DFT results

HSE06+D3(BJ) gives a sheet of ZrVSe4 in P2/m (1 layer) a total magnetic moment per atom of 0.20 μB per atom.

DFT (LDA) gives LiMnZrS4 in Imma, #74 a total magnetic moment per atom of 0.55 μB per atom.

DFT-HSE06 predicts that the Pd3Ni7 (100) surface in C2/m, #12 (19.1 Å thick film) (remark: doubtful: the cells may be in different spin or electronic states, so their differences needn't come from the stated change) has a total magnetic moment per atom of 0.73 μB per atom.

DFT-HSE06 predicts that the (001) surface of ScCrO3 in Pnma (7.5 Å film) (remark: not the ground state) has a total magnetic moment per atom of 0.60 μB per atom.

DFT (LDA) gives the Li2TlMnBr6 (100) surface in P-1, #2 (15.6 Å thick film) a total magnetic moment per atom of 0.40 μB per atom.

HSE12 gives Cu3GeO4 in Pmn21, #31 a total magnetic moment per atom of 0.12 μB per atom.

DFT-PBEsol predicts that TaMn2B4 in Immm, #71 has a total magnetic moment per atom of 0.53 μB per atom.

DFT-r2SCAN predicts that Co3CuAl3 in Cm, #8 has a total magnetic moment per atom of 0.61 μB per atom.

DFT-PBEsol predicts that Zr3US4Se4 in Pm, #6 has a total magnetic moment per atom of 0.15 μB per atom.

DFT-HSE06 predicts that the (100) surface of HfZrCoSi2 in I-4m2 (3.8 Å film) has a total magnetic moment per atom of 0.21 μB per atom.

DFT-HSE06 gives the Pb2TaRuO6 (11-20) surface in R-3, #148 (5.6 Å thick film) a total magnetic moment per atom of 0.10 μB per atom.

DFT-r2SCAN gives Sc2FeZnB in C2/m a total magnetic moment per atom of 0.16 μB per atom.